formula  space group  case  theory  remark  result
clean W(110) surface  -  reaction C4H9* + NH3 → C4H10 + NH2* at a full inhibitor layer of butanethiol (bound by BuSH → C4H9* + S* + ½ H2; 2.7 per nm²), 1.48 nm² cell  r2SCAN+rVV10  -  Bader charge on the reacting N atom in the transition state -1.21 e; Bader charge on the reacting H atom in the transition state 0.39 e
the gas-phase dissociative ionization e⁻ + CoBr(CO)3 → CoBr(CO)2 + CO⁺ + 2 e⁻  -  -  B2GP-PLYP-D3(BJ)//ωB97X-D3(BJ)  not checked against measurements; a ground state's spin is unsure  thermodynamic energy threshold E_thr at 0 K 15.12 eV
H–Si(100)(2×1) with one Si–H bond per dimer atom  -  band of the bend of SiH bonded to three Si (2 modes per cell) at the reacting site before the step Si-H* + Hf(NEtMe)4 → Si-NEtMe* + HfH(NEtMe)3, 1.2 nm² cell  rev-vdW-DF2  not checked against measurements  infrared intensity per cell for polarization perpendicular to the surface 0.2 km/mol
the gas-phase reaction [ZnH(OEt)]2 → 2 ZnH(OEt)  -  -  CCSD(T)//PBE0-D3(BJ)  not checked against measurements  dissociation enthalpy at 298 K 184.1 kJ mol⁻¹
gas-phase reaction Al(CH3)3 + Si(OH)(OSiH3)3 → Al(OSi(OSiH3)3)(CH3)2 + CH4  -  second reactant: a molecular model of a lone silanol; surface modeled: silica  PBE0-D3(BJ)//ωB97X-D3(BJ)  not checked against measurements; the new group bends back onto the metal, which a surface may not allow  ΔH_rxn at 298 K -177.7 kJ mol⁻¹
pseudomorphic Nb on Re(0001)  -  -  GGA-PBEsol  the same calculation in r2SCAN+rVV10 missed its lab check on wetting; the program warned about an electronic state  cohesive energy per atom of the first monolayer on the substrate, including film–substrate bonding, vs. free atoms (positive = bound) 7.66 eV
CF3⁻ + BCl2 fragmentation channel in DEA to gaseous B(CF3)Cl2  -  -  r2SCAN-D4//ωB97X-D3(BJ)  not checked against measurements  thermodynamic energy threshold E_thr at 0 K 2.42 eV
β-Ga2O3  C2/m  Y on Ga's site, octahedral Ga site, neutral, averaged over directions  HSE06 (partly with r2SCAN force constants) + T-matrix and Boltzmann transport  the same calculation in r2SCAN missed its lab check  phonon thermal conductivity at 300 K and a defect density of 1 × 10¹⁷ cm⁻³ 16.2 W/(m·K); κL at 300 K with 1 × 10¹⁸ defects/cm³ 16.2 W/(m·K); lattice thermal conductivity at 300 K for a defect concentration of 1 × 10¹⁹ cm⁻³ 15.9 W/(m·K); lattice thermal conductivity (LTC) with 1 × 10^20 defects/cm^3 at T = 300 K 13.9 W/(m·K); lattice thermal conductivity (LTC) with 1 × 10^21 defects/cm^3 at T = 300 K 8.89 W/(m·K)